{"formula": "[Y(H2PO4)2(H2O)6]⁺ in aqueous solution", "case": "square antiprismatic, singlet, ligand bound by 2 phosphoryl O, protonated at phosphoryl O ×4; ligand, in any protonation state: phosphate", "xc": "B3LYP-D4/C-PCM with 12 explicit outer waters", "mean yttrium–phosphoryl oxygen bond length [Å]": 2.327, "mean Y–O(water) bond distance [Å]": 2.449, "number of solute–outer water hydrogen bonds with the solute as donor": 13, "number of H-bonds accepted by the solute from the outer waters": 8}